DFT results

Within r2SCAN meta-GGA, an interstitial Cl atom (Cl_i) in orthorhombic La2ZnO4 (space group #62) (remark: with the framework broken) is found to have a single-atom chlorine binding energy in the host of -0.05 eV.
trigonal Zr6ON2 (space group #162) was studied in r2SCAN meta-GGA, where its magnetization M equals 0.00 Bohr magnetons per atom.
Within r2SCAN meta-GGA, hexagonal Zr4AlN2(20-21) (space group #194) is found to have a work function of 3.60 eV.
rhombohedral Sc6NpO12 (space group #148) was studied in r2SCAN meta-GGA, where its volumetric mass density equals 5.17 g cm⁻³, its energy relative to the most stable decomposition products equals -1 meV per atom and its cohesive energy (E_coh) equals 6.99 eV/atom.
Within optB86b-vdW, rhombohedral Sr2PtGa (space group #160) is found to have a magnetization M of 0.00 Bohr magnetons per atom.
Within r2SCAN meta-GGA, tetragonal NiAl2(314) (space group #139) (NM calculation) is found to have a surface formation energy of 1.80 J m-2.
Within HSE06 hybrid DFT, Ba5SrMo4O18 (space group C2) is found to have a calculated E_gap of 4.38 eV.
Within r2SCAN meta-GGA, triclinic K2Y2B2P4O16(OH)2 (space group #2) is found to have a STH level depth of 3.42 eV and a self-trapped hole (STH) binding energy of 1.076 eV.
monoclinic Ta2NiGe (space group #11) was studied in r2SCAN meta-GGA, where its volume per atom equals 15.3 Å³/atom.
tetragonal LaCu2Cd9 (space group #141) was studied in r2SCAN meta-GGA, where its magnetization M equals 0.00 Bohr magnetons per atom.
Tc3NiP4 (space group Pm) was studied in r2SCAN meta-GGA, where its volumetric mass density equals 7.47 g cm⁻³, its energy relative to the most stable decomposition products equals -30 meV per atom, its cohesive energy (E_coh) equals 5.25 eV/atom and its electronic DOS g(E_F) equals 0.23 per eV per atom.
The (110) surface plane of tetragonal Co2N (dicobalt nitride) (space group #123) was studied in r2SCAN meta-GGA, where its work function equals 4.97 eV.
tetragonal Mn5Ga2Al(112) (space group #139) was studied in r2SCAN meta-GGA, where its surface formation energy equals 1.57 J m-2.
Within r2SCAN+rVV10, tetragonal ordered LiSn0.5Si0.5S2(312) (space group #121) is found to have a surface formation energy of 0.51 J m-2.
Within RPBE, cubic Laves phase ZrMo2(111) is found to have a DFT-RPBE adsorption energy E_ads of O of -2.14 eV, a DFT-RPBE adsorption energy E_ads of C of 1.20 eV and a carbon adsorption energy minus oxygen adsorption energy calculated with the RPBE functional of 3.34 eV.
Within r2SCAN meta-GGA, hexagonal LaMgCu2 (space group #194) is found to have a G of 24 GPa and a Young's modulus of elasticity of 62 GPa.
Sr3Ag2In9 (space group Immm) was studied in r2SCAN meta-GGA, where its volume per atom equals 26.4 Å³/atom.
Within r2SCAN meta-GGA, orthorhombic Ca6Pd5 (space group #71) is found to have a volumetric mass density of 4.96 g cm⁻³, an energy relative to the most stable decomposition products of 27 meV per atom, a cohesive energy (E_coh) of 3.63 eV/atom and an electronic DOS g(E_F) of 0.36 per eV per atom.
Within HSE06 hybrid DFT, Y2CS (space group P63/mmc) is found to have a ΔH_f of -1.43 eV/atom.
Within r2SCAN meta-GGA, MnGeN2 (space group Pna21) is found to have a volume per atom of 11.8 Å³/atom.
delafossite LuAgO2 was studied in HSE06 hybrid DFT, where its calculated E_gap equals 3.51 eV.
Within r2SCAN+D4, monoclinic Zr5Se8 (space group #8) is found to have a ΔH_f of -1.52 eV/atom.
Within r2SCAN+rVV10, tetragonal BaCa2Ti2O7 (space group #139) is found to have a volumetric mass density of 4.70 g cm⁻³, an energy relative to the most stable decomposition products of 26 meV per atom and a cohesive energy (E_coh) of 6.46 eV/atom.
Within r2SCAN meta-GGA, tetragonal Co8Ni8Si32Cl (space group #123) (NM calculation) is found to have a ΔH_f of -0.26 eV/atom.